Simulation summary

compound & symmetry & case & theory & remark & isotropic ²⁹Si hyperfine coupling a [MHz] & axial ²⁹Si hyperfine coupling b (A∥ = a + 2b) [MHz] \\
\hline
4H-SiC & P63mc & Cd on Si's site, 4H polytype, charge 0, spin 1, on the hexagonal site of Si, about Cs symmetry, nucleus: Si with 4 C at 1.86 to 1.89 Å, 1.86 Å from the atom with the most spin & DFT-HSE06 & the isotropic part lacks core polarization & 10.8 & -0.57 \\
sinoite (disilicon dinitride oxide) & - & Al–B defect pair (Al$_{\mathrm{Si}}$–B$_{\mathrm{Si}}$), charge 0, spin 1, about C1 symmetry, nucleus: Si with 1 O at 1.62 Å and 3 N at 1.66 to 1.82 Å, 3.23 Å from the atom with the most spin & DFT-HSE06 & the isotropic part lacks core polarization & 13.2 & -0.36 \\
beta-Si3N4 & P63/m & Os on Si's site, charge +1, spin 1/2, about Cs symmetry, nucleus: Si with 4 N at 1.71 to 1.75 Å, 3.06 Å from the atom with the most spin, mean of 2 alike & r²SCAN on HSE06 geometries & the isotropic part lacks core polarization & 5.23 & -0.49 \\
diamond cubic elemental silicon & Fd$\bar{3}$m, No. 227 & Ti interstitial, charge 0, spin 1, about C3v symmetry, nucleus: Si with 4 Si at 2.35 to 2.42 Å and 1 Ti at 2.75 Å, 2.75 Å from the atom with the most spin, mean of 3 alike & DFT-HSE06 & the ground state is unsure; the isotropic part lacks core polarization & -0.73 & -5.12 \\
α-quartz silicon(IV) oxide & P3$_{2}$21, No. 154 & Ga–Zr defect pair (Ga$_{\mathrm{Si}}$–Zr$_{\mathrm{Si}}$), charge 0, spin 1/2, about C1 symmetry, nucleus: Si with 4 O at 1.60 to 1.62 Å, 4.18 Å from the atom with the most spin & r²SCAN on HSE06 geometries & HSE06, which gave the structure, may spread the hole too far; the isotropic part lacks core polarization & -0.07 & -0.21 \\
zircon-type hafnium(IV) silicate & - & B–B defect pair (B$_{\mathrm{Si}}$–B$_{\mathrm{Si}}$), charge -1, spin 1/2, about C1 symmetry, nucleus: Si with 4 O at 1.62 to 1.63 Å, 3.21 Å from the atom with the most spin & r²SCAN on HSE06 geometries & this charge is never the stable one; the isotropic part lacks core polarization & 1.42 & -0.32 \\
tetragonal zirconium(IV) silicate & I4$_{1}$/amd, No. 141 & N substitutional on O, charge +2, spin 1/2, about C1 symmetry, nucleus: Si with 3 O at 1.59 to 1.60 Å and 1 N at 1.83 Å, 1.83 Å from the atom with the most spin & PBEsol on HSE06 geometries & a lower, rearranged state exists; the isotropic part lacks core polarization & 19.4 & 0.14 \\
zinc-blende SiGe & - & Hg substitutional on Si, an ordered alloy, charge 0, spin 1, about C3v symmetry, nucleus: Si with 4 Ge at 2.37 to 2.40 Å, 4.78 Å from the atom with the most spin, mean of 3 alike & PBEsol on HSE06 geometries & the ground state is unsure; the isotropic part lacks core polarization & -2.58 & -1.09 \\